Calculations on C12H9ClFNO3 [P-1, no. 2] with r2SCAN+rVV10 yield a G of 6.7 GPa, a tensile modulus of 17.4 GPa, a Poisson coefficient of 0.31, a density ρ of 1.74 g/cm3, a B of 12.8 GPa and an elastic anisotropy (universal index) of 6.8.